Computed values

We ran HSE06 on BaCaBi [P4/nmm] and found that its elastic constant C33 is 28.51 GPa, its elastic constant C44 is 6.42 GPa, its Poisson's ratio (Hill average) is 0.283, its longitudinal speed of sound in a polycrystal is 2.600 km/s, its transverse speed of sound in a polycrystal is 1.431 km/s and its elastic Debye temperature is 138.9 K.